Simulation summary

Crystal; Space group; experiment; Theory; Enthalpy of formation [eV atom⁻¹]
Ga2ZnNb; I4/mmm; -; revTPSS; -0.3
Ag12RuO16P3; F23; -; DFT (r2SCAN); -1.0
Fe8CuBa7As16O44; Pm; -; hybrid DFT (HSE06); -1.8
Ga6AgBa4AsSe10S6; Pm; -; DFT (r2SCAN); -1.2
hcp Gd; P6_3/mmc; -; DFT (r2SCAN); 0.0
Si3C2; Pnna; -; DFT (r2SCAN); -0.1
W2Ta14CsSi16N40; C2; -; DFT (r2SCAN); -1.2
TaSc4N5; Immm; -; r²SCAN+rVV10; -2.1
Sr11NaB4N12; P4/mmm; -; DFT (r2SCAN); -1.0
InGaO3; Pna21; -; hybrid DFT (HSE06); -1.8
Tc2Si; I4/mmm; -; DFT (r2SCAN); -0.4
ThBeN2; Pna2_1; -; r²SCANh; -1.6
Al8SrK7O15N; P-1; -; DFT (r2SCAN); -2.7
LiBi7Ni3SeO24; P2; -; r²SCAN+U; -1.0
Al4ZnBePtIr5; Imm2; -; DFT (r2SCAN); -0.9
ThSc2CsAsTe3; P-3m1; -; DFT (r2SCAN); -1.5
La4CaO2N3; R-3m; -; r²SCAN+rVV10; -2.3
CuS; R-3m; CuS (covellite, P63/mmc): formation enthalpy -53.1 kJ/mol (298.15 K); DFT (r2SCAN); -0.2
chalcopyrite AgAlSe2; I-42d; -; DFT (r2SCAN); -0.7
CdSrS2; R-3m; -; r²SCAN+rVV10; -1.6
K3Mo4O12; C2/m; -; r²SCAN+U; -2.1
Sn14Al27AgTe14; P1; -; HSEsol; -0.1
Bi2Ca4O; I4/mmm; -; DFT (r2SCAN); -1.7
Ga11Zn12Cu28; R3m; -; DFT (r2SCAN); -0.1